DFT results

| Crystal | Case | Functional | Remark | Binding energy of the W 4f7/2 photoemission line (zero at the Fermi level, calibrated using one measured line) [eV] | EB(W 4f7/2) − EB(substrate W 4f7/2) [eV] |
|---|---|---|---|---|---|
| bare W(110) | surface W atom (bonded to 10 W, and to C and W of the adsorbate; level with the adsorbate-free surface's top heavy atom) beside the adsorbed product of the step W(CO)5* → W(CO)4* + CO* (earlier: W(CO)6 dissociates at its bond to CO), coverage 0.88 per nm² | RPBE ΔSCF on r2SCAN+rVV10 geometries | its lab check passed, but had no case like this; the product may have lower forms | 31.04 | -0.35 |